GGA-PBEsol predicts that Pb3SnS4 [No. 65] has a lattice constant a of 8.294 Å, a lattice constant b of 11.72 Å, a lattice constant c of 4.145 Å, a density of 7.156 g/cm³, a mean distance to the nearest neighbour of 2.914 Å and a shortest distance from S to its first shell of neighbours of 2.896 Å.

GGA-PBEsol predicts that InGaPAs [P3m1] (at 3 GPa) has a lattice constant a of 3.995 Å, a lattice constant c of 6.663 Å, a density of 5.237 g/cm³, a mean distance to the nearest neighbour of 2.436 Å, a shortest distance from P to its first shell of neighbours of 2.407 Å and a longest distance from P to its first shell of neighbours of 2.513 Å.

GGA-PBE predicts that VScPSb [No. 186] has a lattice constant a of 3.633 Å, a lattice constant c of 13.07 Å, a density of 5.525 g/cm³, a mean distance to the nearest neighbour of 2.522 Å, a shortest distance from P to its first shell of neighbours of 2.384 Å and a longest distance from P to its first shell of neighbours of 2.553 Å.

GGA-PBEsol gives yttrium niobate (YNbO4) [No. 119] (at 4 GPa) a lattice constant a of 3.971 Å, a lattice constant c of 10.80 Å, a density of 4.794 g/cm³, a mean distance to the nearest neighbour of 1.995 Å, a shortest distance from Y to its first shell of neighbours of 2.123 Å and a longest distance from Y to its first shell of neighbours of 2.123 Å. When YNbO4 (C2/c) at ambient pressure is measured, the density is 5.52 g/cm³.